DFT-HSE06 predicts that MgZr4N6 in C2 has a calculated smallest valence-to-conduction band separation at the same k-point of 2.14 eV and a decomposition energy ΔE$_{d}$ (compound minus competing phases) of 48 meV per atom.
DFT-HSE06 predicts that Be$_{2}$Si$_{2}$AsP$_{3}$ in C2, no. 5 has a calculated smallest valence-to-conduction band separation at the same k-point of 1.76 eV, a calculated E$_{gap}$ with SO coupling of 1.61 eV, a D$_{calc}$ of 2.94 g cm⁻³ and a decomposition energy ΔE$_{d}$ (compound minus competing phases) of 5 meV per atom.
DFT-HSE06 predicts that Cu$_{2}$V$_{2}$Te$_{3}$ in P6$_{3}$/mmc, no. 194 has a calculated smallest valence-to-conduction band separation at the same k-point of 2.15 eV.
DFT-HSE06 predicts that HgAl$_{2}$GeSb$_{4}$ in I$\bar{4}$2m, no. 121 has a calculated smallest valence-to-conduction band separation at the same k-point of 0.70 eV.
DFT-HSE06 gives Pb$_{4}$Te$_{3}$S in R$\bar{3}$m, no. 166 a calculated smallest valence-to-conduction band separation at the same k-point of 1.03 eV.
When ZnS (β, zincblende, F-43m) is measured, the band gap is 3.84 eV. DFT-HSE06 gives 15R-zinc sulfide a calculated smallest valence-to-conduction band separation at the same k-point of 3.46 eV.
DFT-HSE06 gives majindeite (Mg$_{2}$Mo$_{3}$O$_{8}$) a calculated smallest valence-to-conduction band separation at the same k-point of 3.04 eV, a calculated E$_{gap}$ with SO coupling of 3.04 eV and a D$_{calc}$ of 5.46 g cm⁻³.
r2SCAN+rVV10 predicts that GaAsHBr in Pmn2$_{1}$, no. 31 has a calculated smallest valence-to-conduction band separation at the same k-point of 2.34 eV.
DFT-HSE06 predicts that MgGaSiAs$_{3}$ in C222$_{1}$, no. 20 has a calculated smallest valence-to-conduction band separation at the same k-point of 1.71 eV.
DFT-HSE06 predicts that langasite-type La$_{3}$Ga$_{5}$HfO$_{14}$ has a calculated smallest valence-to-conduction band separation at the same k-point of 5.61 eV.
DFT-HSE06 gives Li4Al4Ti2Nb4WO25 in P1 a calculated smallest valence-to-conduction band separation at the same k-point of 2.76 eV.
As measured, CdIn2Se4 (α, P-42m) has a smallest direct gap of 1.65 eV (thermoreflectance). DFT-HSE06 predicts that spinel cadmium indium selenide has a calculated smallest valence-to-conduction band separation at the same k-point of 1.28 eV.